Calculated properties

According to DFT (r2SCAN), Ta4Ni5Sn5 (I-4, no. 82) has a distance between the nearest tantalum and nickel atoms of 2.47 Å and a distance between the nearest nickel and tin atoms of 2.53 Å.
According to DFT (r2SCAN), Mg10Zn3In3 (P-62m, no. 189) has a worst-axis resistivity scaling figure of merit ρ_0 × λ of 17.5 ×10⁻¹⁶ Ω m².
According to DFT (r2SCAN), Rh3TlSnS2 (R-3m, no. 166) has an effective mass of conduction electrons within the a–b plane of 1.1 m₀ and an electron effective mass along c of 0.75 m₀.
At the DFT (r2SCAN) level, V11Pt (Immm, no. 71) shows an enthalpy of formation of -0.2 eV atom⁻¹.
At the DFT (r2SCAN) level, Fe5Si (Cmmm, no. 65) shows a D_calc of 7.36 g/cc.
At the DFT (r2SCAN) level, MnB4 (Immm) shows a volume-normalised absorption cross-section of a small spherical particle in water over 400–700 nm of 6.5 μm²/μm³ and a volume-normalised absorption cross-section of a small spherical particle in water over 700–1350 nm of 4.0 μm²/μm³.
At the DFT (r2SCAN) level, NiPtBi2 (P-3m1, no. 164) shows an enthalpy of formation of -0.1 eV atom⁻¹.
At the r2SCAN+U level, Ba2LaMoO6 (P21/c, no. 14) shows a ⟨V_Bader⟩(Ba) of 23.6 Å³, a ⟨V_Bader⟩(La) of 17.6 Å³, a ⟨V_Bader⟩(Mo) of 9.3 Å³ and a ⟨V_Bader⟩(O) of 14.3 Å³.